Simulation summary

Task: estimate the DD-r2SCAN result for the complex formed by H at an interstitial site and Si on the C site (H_i–Si_C) in 4H-SiC in P63mc, #186 (C k-site, spin moment 1 μB at q = 0, 0 μB at q = -1, not the ground-state structure at q = 0 but a metastable one) (remark: one charge is never the lowest (negative U); such values missed their lab check).
Answer: vertical emission energy for radiative electron capture at charge state 0 1.53 eV, vertical excitation energy from the defect level to the CBM, initial charge state -1 2.21 eV, E_em for hole capture at q = -1 (vertical, if radiative) 1.30 eV and vertical hole photoionization energy of the defect in charge state 0 1.97 eV

Q: What does HISS give for the complex formed by a Fe dopant on a Ga site and a B dopant on a Ga site (FeGa–BGa) in GaN (total magnetic moment 4 μB for q = +1 and 5 μB for q = 0) (remark: may be a broken-symmetry spin state; such values missed their lab check)?
A: The vertical emission energy for radiative electron capture at charge state +1 is 2.21 eV and the vertical hole photoionization energy of the defect in charge state +1 is 1.85 eV.

Q: What does HISS give for a C dopant on an O site (CO) in o-HfO2 in Pca21, #29 (oxygen site having 4 hafnium neighbours, mean distance 2.18 Å, excess of spin-up over spin-down worth 0 μB at charge +6 and 1 μB at charge +5, charge +6 relaxed to a metastable form) (remark: it has rearranged away from the named sites; one charge is never the lowest (negative U); an unsure charge correction; a lower structure may be missing; such values missed their lab check)?
A: The vertical emission energy for radiative electron capture at charge state +6 is 2.35 eV, the vertical excitation energy from the defect level to the CBM, initial charge state +5 is 6.94 eV and the vertical hole photoionization energy of the defect in charge state +6 is 4.62 eV.

Task: estimate the HSE06 result for Y on Al's site next to a vacancy of O in alpha-Al2O3 in R-3c (net spin 1 μB at charge +3 and 0 μB at charge +2) (remark: such energies were too low in their lab check).
Answer: vertical emission energy for radiative electron capture at charge state +3 6.29 eV and vertical hole photoionization energy of the defect in charge state +3 1.82 eV